Q: What does ωB97X-V give for the post-reaction complex in the gas-phase reaction of WF<sub>6</sub> with Si(OSiH<sub>3</sub>)<sub>3</sub> to give WF<sub>5</sub> and SiF(OSiH<sub>3</sub>)<sub>3</sub> (doublet; second reactant: a molecular model of an E′ centre, which is a threefold Si with an unpaired electron; surface modeled: silica)?
A: The r_W–O (extra reactant–reactant bond) is 2.20 Å, the MBO(W–O) for the additional bond between reactants 1 and 2 is 0.36, the Hirshfeld fragment charge (first reactant) is -0.30 e and the integrated spin density on the atoms of reactant 1 is 0.97.

Task: estimate the B3LYP-D4/C-PCM result for the second transition state in the aqueous cleavage of the W-O bond of WO2(OH)-OWO2OH (a cluster model of WO3) by HF2⁻ (3 further explicit waters, etchant at 1 mol/L, a path on which the metal first binds the new group; at this point: W-F forms and H transfer).
Answer: W–O_LG distance (LG: leaving group) 1.905 Å, imaginary-mode frequency ν<sub>i</sub> (magnitude) 68 cm⁻¹, W-F distance (forming bond) 3.306 Å and angle between the incoming and leaving groups at the reaction center 92 deg

Task: estimate the ωB97X-D3(BJ) result for the gas-phase reaction WCl5 + Si(OCH3)(OSiH3)3 → W(CH3O)Cl4 + SiCl(OSiH3)3 (second reactant: a molecular model of a methoxy group; surface modeled: silica).
Answer: length of the new tungsten–oxygen bond in the first reaction product 1.79 Å, Mayer bond order (MBO) of the newly formed W–O bond in the first product 1.30, Hirshfeld partial charge on the W atom of the first product 0.58 e, new Si–Cl bond length in the second product 2.06 Å, MBO of the newly formed Si–Cl bond in product 2 1.12 and Si Hirshfeld charge (reaction site, product 2) 0.57 e

Task: estimate the ωB97X-D3(BJ) result for gaseous WO2Et2⁻ (doublet, anion of: diethyldioxotungsten).
Answer: tungsten–oxygen distance (centre to ligand) 1.749 Å, tungsten–carbon distance (centre to ligand) 2.175 Å, C–W–C valence angle 88 deg, smallest angle between W–C and W–O bonds at the same W atom 110 deg, maximum C-W-O angle 111 deg and O–W–O valence angle 122 deg